{"compound": "NbWS4", "system": "ultrathin sheet", "method": "PBE+SOC", "E_vac − EF [eV]": 5.88}
{"compound": "VS2", "system": "ultrathin sheet, on the lattice of VSe2", "method": "r²SCAN", "E_vac − EF [eV]": 6.11}
{"compound": "NiPS3", "system": "ultrathin sheet", "method": "LDA", "remark": "doubtful", "E_vac − EF [eV]": 5.20}
{"compound": "ZrMoS4", "system": "ultrathin sheet, +0.5% biaxial strain in its plane", "method": "GGA-PBEsol", "E_vac − EF [eV]": 6.15}
{"compound": "Ta2PdS6", "system": "ultrathin sheet", "method": "WC", "E_vac − EF [eV]": 5.55}
{"compound": "AlInSeTe2", "system": "ultrathin sheet, on the lattice of SbInSeTe2", "method": "RPBE", "remark": "doubtful", "E_vac − EF [eV]": 5.45}
{"compound": "WReSe4", "system": "ultrathin sheet, +1.2% biaxial strain in its plane", "method": "r²SCAN", "E_vac − EF [eV]": 4.95}
{"compound": "ZrTe2", "system": "ultrathin sheet, +1% uniaxial strain along a shortest lattice vector, other dimensions held", "method": "GGA-PBE", "E_vac − EF [eV]": 4.82}
{"compound": "YCI", "system": "ultrathin sheet, -1.2% biaxial strain in its plane", "method": "rSCAN", "E_vac − EF [eV]": 4.47}
{"compound": "Hf2Ti2S4TeSe3", "system": "sheet, +1.5% uniaxial strain along a shortest lattice vector, other dimensions held", "method": "GGA-PBEsol", "remark": "doubtful", "E_vac − EF [eV]": 5.37}
{"compound": "NbS2", "system": "ultrathin sheet, on the lattice of HfS2", "method": "GGA-PBE", "E_vac − EF [eV]": 5.48}
{"compound": "SnHgSeTe", "system": "ultrathin sheet", "method": "rev-vdW-DF2", "remark": "doubtful", "E_vac − EF [eV]": 4.86}
{"compound": "NbSe2", "system": "ultrathin sheet, +0.5% uniaxial strain in its plane, at right angles to a shortest lattice vector", "method": "optB88-vdW", "E_vac − EF [eV]": 5.70}
{"compound": "HfSeTe", "system": "ultrathin sheet, +2.4% biaxial strain in its plane", "method": "GGA-PBE", "E_vac − EF [eV]": 4.90}
{"compound": "VNbS4", "system": "ultrathin sheet, +1% biaxial strain in its plane", "method": "GGA-PBEsol", "remark": "doubtful", "E_vac − EF [eV]": 5.96}
{"compound": "ReMoSe4", "system": "ultrathin sheet", "method": "LDA+SOC", "E_vac − EF [eV]": 4.55}
{"compound": "NbSSe", "system": "ultrathin sheet", "method": "LDA", "E_vac − EF [eV]": 5.91}
{"compound": "ReSTe", "system": "ultrathin sheet, on the lattice of WSTe", "method": "GGA-PBEsol", "remark": "doubtful", "E_vac − EF [eV]": 3.88}
{"compound": "TaWS4", "system": "ultrathin sheet, +1.5% uniaxial strain in its plane, at right angles to a shortest lattice vector", "method": "GGA-PBE", "E_vac − EF [eV]": 5.82}
{"compound": "ordered Hf0.5Zr0.5SnTe4", "system": "ultrathin sheet", "method": "GGA-PBEsol", "E_vac − EF [eV]": 5.01}
{"compound": "ZrTe5", "system": "ultrathin sheet", "method": "LAK", "E_vac − EF [eV]": 4.27}
{"compound": "ReSSe", "system": "ultrathin sheet", "method": "GGA-PBEsol", "E_vac − EF [eV]": 4.28}
{"compound": "TiOCl", "system": "ultrathin sheet, +2.4% biaxial strain in its plane", "method": "GGA-PBE", "E_vac − EF [eV]": 5.15}
{"compound": "MoReS4", "system": "ultrathin sheet", "method": "LDA", "E_vac − EF [eV]": 4.70}
{"compound": "Nb2Se3Te", "system": "sheet", "method": "rSCAN", "remark": "doubtful", "E_vac − EF [eV]": 5.61}
{"compound": "LiTa2S4", "system": "ultrathin sheet", "method": "GGA-PBE", "E_vac − EF [eV]": 5.79}
{"compound": "HfMoS4", "system": "ultrathin sheet", "method": "r²SCAN", "E_vac − EF [eV]": 6.33}
{"compound": "HfSnS2Se2", "system": "ultrathin sheet, -2% uniaxial strain in its plane, at right angles to a shortest lattice vector", "method": "GGA-PBE", "remark": "doubtful", "E_vac − EF [eV]": 6.17}
{"compound": "SnSTe", "system": "ultrathin sheet", "method": "HSE06", "remark": "doubtful: this k-mesh is coarse for a metal", "E_vac − EF [eV]": 5.73}
{"compound": "TaTe2", "system": "ultrathin sheet", "method": "GGA-PBE", "E_vac − EF [eV]": 4.90}
{"compound": "In2Te3", "system": "sheet, on the lattice of Sb2Te3", "method": "r2SCAN+SOC", "E_vac − EF [eV]": 5.58}
{"compound": "NiO", "system": "ultrathin sheet", "method": "GGA-PBEsol", "E_vac − EF [eV]": 4.95}